Computed values

According to r2SCAN+rVV10, P2S7 (space group P2_1/c, monoclinic) has an E_above_hull of 0.0 meV per atom, an E_coh per atom of 3.35 eV per atom and a ρ of 2.16 g/cm³.

At the r2SCAN+rVV10 level, Tl3SbS3 (space group R3m, rhombohedral) shows an E_above_hull of 0.0 meV per atom, an E_coh per atom of 3.15 eV per atom, a ρ of 7.13 g/cm³ and a formation energy per atom including spin-orbit coupling of -0.368 eV per atom.